DFT results

amorphous HfO2 surface with an OH density of 6.7 nm⁻², reaction O-H* + Hf(MeCp)2Me2 → O-Hf(MeCp)Me2* + MeCpH (Hf(MeCp)2Me2 = dimethylbis(methylcyclopentadienyl)hafnium), surface cell area 1.19 nm² / optB88-vdW//r2SCAN+rVV10 (remark: not checked against measurements; one patch of a glass that a learned potential made) / reaction energy (from the separated reactants to the adsorbed products) -1.45 eV / reaction energy (from the separated reactants to the separated products) -0.55 eV / desorption energy of the gaseous product 0.90 eV
CH2C(O)CCO* dissociation to CHC(O)CCO* + H* at the (211) surface of iridium / r2SCAN+rVV10//rev-vdW-DF2 (remark: not checked against measurements) / reaction energy (each species adsorbed separately) -0.22 eV
MFM capacitor at V = 0 (film: Pca21 Hf0.5Zr0.5O2 (111), both electrodes: Ru (0001)), 6 cation planes thick, ordered alloy, hcp Ru strained to fit the film, abrupt single-domain model, polarization counted from cubic fluorite, with 1/2 O added and 1/2 H added for each outermost cation at its top interface, polarized toward the top interface / HSE06 band edges on the r2SCAN+rVV10 line-up (remark: this method missed its lab check; the film became distorted at an interface) / electron barrier (interface that the polarization points away from) 2.41 eV / electron barrier (interface that the polarization points toward) 3.05 eV / hole barrier (interface that the polarization points away from) 3.40 eV / hole barrier (interface that the polarization points toward) 2.76 eV
the gas-phase dissociation CH2FCF3 → CH2FCF2 + F, parent molecule: 1,1,1,2-tetrafluoroethane / PBE0-D3(BJ)//ωB97X-D3(BJ) (remark: not checked against measurements) / bond dissociation energy at 0 K 5.20 eV
gas-phase oxidative addition IrCp(CO) + CH3OH → IrH(CH3O)Cp(CO) / PBE0-D3(BJ)//ωB97X-D3(BJ) (remark: the same calculation in ωB97M-V missed its lab check on transition metals' reaction enthalpies; strong spin-orbit coupling is left out) / reaction enthalpy at 298 K -131.3 kJ/mol
OH-terminated α-cristobalite SiO2(101) (4.9 single silanols/nm²), etch step (*O)SiF3 + HCl(g) → *OH + SiClF3(g) (HCl breaking the last Si-O back bond; once the site has reacted with 2 HF), 1.63 nm² supercell / ωB97M-V//r2SCAN+rVV10 with a CCSD(T) cluster correction (remark: r2SCAN+rVV10 missed its lab check on barriers) / activation barrier (from the adsorbed state) 1.54 eV / transition-state energy (relative to the separated reactants) 1.11 eV / reverse barrier (from the adsorbed products) 0.87 eV
cubic AlAs, Al-site Be (Be(Al)), charge state -1, free-carrier scattering neglected, defect concentration 1 × 10²⁰ cm⁻³ / PBEsol (partly with r2SCAN force constants) + T-matrix and Boltzmann transport (remark: the same calculation in r2SCAN missed its lab check on dopants that give free carriers; the defect's scattering is probably a little low) / mean phonon-defect scattering rate from the force-constant change alone (0.5 THz) 0.00078 ns⁻¹ / mean phonon-defect scattering rate from the force-constant change alone (1 THz) 0.021 ns⁻¹ / mean phonon-defect scattering rate from the force-constant change alone (1.5 THz) 0.19 ns⁻¹ / mean phonon-defect scattering rate from the force-constant change alone (2 THz) 1.3 ns⁻¹ / mean phonon-defect scattering rate from the force-constant change alone (3 THz) 16 ns⁻¹ / mean phonon-defect scattering rate from the force-constant change alone (4 THz) 6.0 ns⁻¹
aqueous half-reaction [WO4]²⁻ + 2 H2O + H⁺ + e⁻ ⇌ [WO(OH)5]²⁻ / r2SCAN-D4/SMD//B3LYP-D4 with 12 explicit outer waters (remark: the method's mean absolute error on like measurements is 0.30 V) / standard reduction potential vs SHE -1.25 V
one Mo atom on free-standing monolayer h-BN with a 21.8° tilt boundary of pentagons and heptagons, with N-N bonds / r2SCAN+rVV10 (remark: this method missed its lab check) / binding energy (at its deepest site, against the free atom, positive if bound) 1.78 eV / energy relative to bulk Mo (at its deepest site) 4.22 eV / energy relative to an adatom on the pristine sheet (at its deepest site) -1.53 eV
neutral Te atom interacting with a neutral Hf atom in vacuum, most stable electronic state found, E = 0 for the dissociated atoms / scalar-relativistic ωB97M-V (remark: not checked against measurements; lacks spin-orbit coupling, which matters here) / interaction energy (1.1 Å apart) 190.5 eV / interaction energy (1.2 Å apart) 126.3 eV / interaction energy (1.3 Å apart) 83.90 eV / interaction energy (1.4 Å apart) 56.23 eV / interaction energy (1.5 Å apart) 38.02 eV / interaction energy (1.6 Å apart) 24.92 eV
reaction Ni(iPr-dad)2* → Ni(iPr-dad)* + iPr-dad* on Al/Ni-terminated NiAl(110), iPr-dad: 1,4-diisopropyl-1,4-diazabutadiene / rev-vdW-DF2 (remark: this method missed its lab check; DFT didn't follow the whole path) / activation barrier from the adsorbed reactant 0.68 eV / energy of the transition state relative to the gas-phase reactant -0.49 eV
ZnEt2 adsorbed on hydroxylated hexagonal La2O3(0001), with 10.0 OH per nm², coverage 0.83 per nm², intact / r2SCAN+rVV10 (remark: one of several forms of this termination; the surface is metastable, as it has a lower form) / deformation energy of the surface 0.54 eV / deformation energy of the adsorbate 0.71 eV / interaction energy of the deformed adsorbate and surface -2.53 eV / nonlocal dispersion term of the adsorption energy -0.49 eV
BAs (F-43m), slip by 1/6[11-2] on (111), in the glide set, under 3% tensile strain along the plane's normal, counting the work against that constant stress / r²SCAN / slip vector length 1.953 Å
gas-phase dissociation 1,3-C4F6⁺ → CF2CFCFCF⁺ (rearranged) + F, parent molecule: hexafluoro-1,3-butadiene / ωB97M-V//ωB97X-D3(BJ) (remark: not checked against measurements) / dissociation energy at 0 K 3.58 eV
β-Si3N4(0001) slab terminated by 6.0 NH2 and 6.0 NH per square nanometer of surface, F atom (bonded to Si; F-Si 1.59 Å; one of 2 alike) of intact adsorbed SiF4, coverage 0.67 × 10¹⁴ cm⁻² / PBEsol ΔSCF on r2SCAN+rVV10 geometries (remark: its lab check passed, but had no case like this) / core-level F 1s binding energy (from the vacuum level of the adsorbate-free surface, calibrated to one measured line) 690.41 eV
the gas-phase dissociation HfF(OH)2⁺ → HfF(OH) + OH⁺ / ωB97M-V//ωB97X-D3(BJ) (remark: not checked against measurements) / dissociation energy at 0 K 11.47 eV
c-Si, complex formed by interstitial N and a substitutional C dopant (N(i)–C(Si)), charge 0, spin 1/2, about C1 symmetry, nucleus: Si with 1 N at 1.73 Å, 1 C at 1.91 Å and 1 Si at 2.37 Å, with the most spin / DD-PBE0 on HSE06 geometries (remark: the isotropic part lacks core polarization) / isotropic ²⁹Si hyperfine coupling a -206 MHz / axial ²⁹Si hyperfine coupling b (A∥ = a + 2b) -44.1 MHz
Ru (P63/mmc), open step along [1-100] on the (0001) surface, unreconstructed, one layer high, from the vicinal (11-26) surface with terraces 4.0 Å wide, mean of two alternating steps / r2SCAN+rVV10 on rescaled PBEsol geometries (remark: this method missed its lab check; run without spin, though a magnetic state lies lower) / step formation energy per period 1264 meV / step formation energy per length 270.2 meV/Å
interface between Al- and Al2-terminated θ-CuAl2(110) slabs with 11.5 interfacial N atoms per nm², stacking from bottom to top, close-packed rows parallel / GGA-PBEsol (remark: the same calculation in r2SCAN missed its lab check; an idealized interface; the parted faces rebuild) / work of separation (at the weakest cut) 1.50 J/m²
NH2-terminated AlN(0001) with NH3 replacing NH2 on one in four of the top Al atoms, surface N atom (bonded to 3 H; 2.8 Å above the adsorbate-free surface's top heavy atom) beside reacted HF (split into F (on Al) and H (on N)), coverage 1.00 × 10¹⁴ cm⁻² / r2SCAN ΔSCF on r2SCAN+rVV10 geometries (remark: its lab check passed, but had no case like this; the slab has an unscreened polarization field; other products may be lower) / final-state (screening) part of the N 1s shift (relative to the substrate's own line) 2.27 eV
clean (0001) face of Al2O3 in the alpha phase, surface Al atom (bonded to 3 O, and to C of the adsorbate; 0.5 Å above the adsorbate-free surface's top heavy atom) beside reacted ZrCp(NMe2)3 (split into C6H18N3Zr (on Al and O) and C5H5 (on Al)), coverage 0.73 × 10¹⁴ cm⁻² / r2SCAN on r2SCAN+rVV10 geometries (remark: other products may be lower) / Bader charge of Al (ground state) 2.45 e / Bader charge of Al (with the core hole, counting its charge) 2.77 e
gaseous MoF2Cl⁻, anion of: chlorodifluoromolybdenum / ωB97M-V//ωB97X-D3(BJ) / ground-state spin multiplicity 5
amorphous InGaZnO4 generated with a cooling rate of 3 K/ps, In atom (bonded to 5 O; 3.43 Å from the defect) at interstitial H (charge +1; as a hydroxyl; nearest metals Ga at 2.5 Å, Ga at 2.5 Å, In at 2.7 Å, In at 2.7 Å and In at 3.0 Å) / r²SCAN (remark: such values missed their lab check, which had only other elements; a learned potential made the glass) / quadrupole coupling C_Q of ¹¹⁵In 309 MHz / field-gradient asymmetry η 0.24
a free-standing (011) film of 8 cation layers cut from monoclinic (P21/c) ZrO2, at +1.5% biaxial strain, bare / HSE06 on r2SCAN+rVV10 geometries (remark: not checked against measurements) / surface energy (mean of both faces, relative to the equally strained crystal) 1.42 J/m² / energy relative to the bulk monoclinic (P21/c) phase without strain 443.7 meV per cation / energy of the equally strained crystal that it was cut from relative to the bulk monoclinic (P21/c) phase without strain 11.2 meV per cation / magnitude of the difference between its faces' vacuum levels 0.00 eV
process GeFI3(g) + e⁻ → GeI3(g) + F⁺(g) + 2e⁻ / PBE0-D3(BJ)//ωB97X-D3(BJ) (remark: not checked against measurements) / thermochemical threshold energy at 0 K 22.02 eV
aqueous HF/acetic acid etch step that breaks the Ge-Si bond of the SiGe model cluster Ge(SiH3)(OH)2-SiH3, microsolvated by 3 additional H2O, c(preassociated etchant) = 1 mol/L, associative path / LC-ωPBE-D3(BJ)/SMD//B3LYP-D4 (remark: this method missed its lab check; ωB97M-V's barriers for Ge and SiGe are far above those from measured etch rates) / Gibbs energy barrier at 25 °C (largest rise from the reactants or any minimum reached first) 150.0 kJ/mol / log10 of the Eyring rate per bond in s⁻¹ (25 °C, 1 mol/L of preassociated etchant) -13.5
Si–Si scission of Si(SiH3)(OH)2-SiH3 (a cluster representing silicon) by HF in combination with HCl in aqueous medium, microsolvated by 3 additional H2O, c(preassociated etchant) = 1 mol/L, associative path / LC-ωPBE-D3(BJ)/SMD//B3LYP-D4 (remark: this method missed its lab check) / Gibbs energy of the reactant complex relative to the separated reactants (25 °C) 20.1 kJ/mol / Gibbs energy of the first transition state relative to the separated reactants (Si-F forms and H transfer, 25 °C) 72.5 kJ/mol / Gibbs energy of the intermediate relative to the separated reactants (adduct, 25 °C) 72.2 kJ/mol / Gibbs energy of the second transition state relative to the separated reactants (Si-Si breaks and 2 H transfers, 25 °C) 107.9 kJ/mol / Gibbs energy of the product complex relative to the separated reactants (25 °C) -96.9 kJ/mol
neutral F atom interacting with a neutral Hf atom in vacuum, energies in the center-of-mass system, collision at zero impact parameter, lowest state found / scalar-relativistic CCSD(T) (remark: not checked against measurements; lacks spin-orbit coupling, which matters here) / distance of closest approach (at 1 eV) 1.385 Å / distance of closest approach (at 3 eV) 1.349 Å / distance of closest approach (at 10 eV) 1.255 Å / distance of closest approach (at 30 eV) 1.103 Å / distance of closest approach (at 100 eV) 0.886 Å
clean NiSi(010) (Pnma setting, b the shortest axis), Cl atom (bonded to Ta; Cl-Ta 2.35 Å) of intact adsorbed TaCl5, coverage 0.89 × 10¹⁴ cm⁻² / r2SCAN on r2SCAN+rVV10 geometries (remark: the thin slab distorts; the surface is metastable, as it has a lower form; at best metastable, as a reacted form is lower; a charge-transfer final state, so the main line may lie higher) / Bader charge of Cl (with the core hole, counting its charge) 0.02 e / adsorbate's gain of Bader electrons with the core hole (which overstates the charge transfer) 0.86
an isolated pair of neutral Li and Br atoms, lowest electronic state found, relative to the separate atoms / scalar-relativistic MP2 (remark: not checked against measurements) / interaction energy (0.45 Å apart) 350.6 eV / interaction energy (0.5 Å apart) 262.4 eV / interaction energy (0.6 Å apart) 150.5 eV / interaction energy (0.7 Å apart) 90.97 eV / interaction energy (0.8 Å apart) 58.37 eV / interaction energy (0.9 Å apart) 39.33 eV
wurtzite GaN (P63mc, hexagonal), complex formed by interstitial H and Ga-site Ge (H(i)–Ge(Ga)), net magnetization 1 μB (q = +1), 0 μB (q = 0), metastable geometry for q = +1 / DD-r2SCAN (remark: one charge is never the lowest (negative U); the pair isn't bound at some charges) / transition level above valence band (+1/0) 1.52 eV / transition level below conduction band (+1/0) 2.17 eV
ZrO2:(Sc,Nb) in the polar Pca2₁ phase, on 3.12% and 3.12% of cation sites respectively, fully relaxed at zero stress, one Zr30ScNbO64 special quasirandom structure, uniform switching path that exchanges the polar and spacer layers / r²SCAN (remark: the same calculation in r2SCAN+rVV10 missed its lab check; another path to the same state is lower; real films switch at far lower fields) / intrinsic coercive field from the path's steepest slope (forward) 12.4 MV/cm / intrinsic coercive field from the path's steepest slope (backward) 12.3 MV/cm